Simulation summary

* trigonal LaMnAsO₆ (No. 149): MS0 calculated band gap 2.39 eV
* orthorhombic Ti₄ZnCoN₂ (No. 38), -2.4% (010) biaxial strain: r2SCAN volume 11.5 Å³ per atom
* Cu2In3 (P-3m1), on the lattice of Ni2In3: HSE06 lowest optical phonon at the zone centre (negative if imaginary) 91.44 cm⁻¹
* Rb2NaCaF6 (Fm-3m), at 12 GPa: LDA (remark: doubtful: a missing or small moment may come from starting with too little spin, or none) density of states within about 0.2 eV of the Fermi level 1.699 states/eV per atom
* orthorhombic RuRhPtAl₃ (No. 38), (001) biaxial strain, ε_∥ = +3%, ε_⊥ = 0: PET-OMAD-S (machine-learned potential) (remark: without LO-TO splitting) highest zone-center phonon frequency 325 cm⁻¹
* tetragonal WNi₃Zn₂ (No. 123): TPSS (remark: doubtful: it includes the strain energy of another functional's geometry) formation energy -0.17 eV per atom
* Be2Cd2S3Se (P3m1): PBEsol volume 19.7 Å³ per atom
* Al3BN2Sb2 (Cm): optB88-vdW density of states within about 0.2 eV of the Fermi level 0.233 states/eV per atom
* monoclinic ordered Pd₅Zn₀.₅Hg₀.₅ (No. 12): r2SCAN+SOC (remark: doubtful: it includes the strain energy of another functional's geometry) formation energy -0.18 eV per atom
* monoclinic Zr₃GeO₈ (No. 12): PBEsol transverse speed of sound in a polycrystal 4.233 km/s, elastic Debye temperature 616.8 K
* tetragonal Sc₄La (No. 87): PBEsol (remark: doubtful) Drude plasma energy (in the basal plane) 2.716 eV, Drude plasma energy (along c) 3.005 eV, resistivity times mean free path, ρλ (along c) 13.51 10⁻¹⁶ Ω m²
* cubic NaCdBi (No. 216): PBEsol+D3 calculated band gap 0.00 eV
* trigonal CoCuW₂P₄ (No. 164): PBEsol bulk modulus 202 GPa
* trigonal HfTiSn₂C₄ (No. 156), -2% (11-20) biaxial strain: GW (G0W0 from r2SCAN) calculated smallest direct gap 1.797 eV
* orthorhombic SrAg₂GaGe (No. 44): PET-MAD-S 1.6 (machine-learned potential) lowest optical phonon at the zone centre (negative if imaginary) 59.34 cm⁻¹
* rhombohedral AgCuF₆ (No. 148), +2.4% (11-20) biaxial strain: r2SCAN volume 12.9 Å³ per atom